First-principles data

| formula | system | method | remark | result |
|---|---|---|---|---|
| corundum (alumina) | C interstitial (Cᵢ), charge +3, spin 1/2, about C1 symmetry, nucleus: Al with 6 O at 1.83 to 2.05 Å, 2.36 Å from the atom with the most spin | DD-PBE0 on HSE06 geometries | a lower, rearranged state exists | ²⁷Al quadrupolar coupling constant 4.74 MHz; spin-up minus spin-down electron count in the atom's Voronoi cell 0.004 electrons |
| bare monoclinic HfO2(001) | - | r²SCAN on r²SCAN+rVV10 geometries | the surface is metastable, as it has a lower form | out-of-plane ε_∞ in the middle of a thin slab 4.2 |
| gas-phase silylation Cu(acac)2 + Si2H6 → Cu(SiH3)(acac) + SiH3OC(CH3)(CHC(CH3)(O)) | acac: acetylacetonate | transition-state theory with Eckart tunneling on ωB97M-V//ωB97X-D3(BJ) | not checked against measurements | decadic logarithm of the reaction rate constant in cm³ per molecule per second at 100 °C in the high-pressure limit -31.5; decadic logarithm of the reaction rate constant in cm³ per molecule per second at 200 °C in the high-pressure limit -27.8; decadic logarithm of the reaction rate constant in cm³ per molecule per second at 300 °C in the high-pressure limit -25.5; decadic logarithm of the reaction rate constant in cm³ per molecule per second at 400 °C in the high-pressure limit -23.8 |
| amorphous InGaZnO4 of low density (5.53 g/cm³) | O atom (bonded to 1 In and 2 Ga; 1.68 Å from the defect) at interstitial H (charge +1; as a hydroxyl; nearest metals Ga at 2.4 Å, Ga at 2.5 Å, In at 2.7 Å, Ga at 2.8 Å and In at 3.5 Å) | r²SCAN | such values missed their lab check; a learned potential made the glass | ¹⁷O quadrupolar coupling constant C_Q -3.25 MHz; electric-field-gradient (EFG) asymmetry η 0.79 |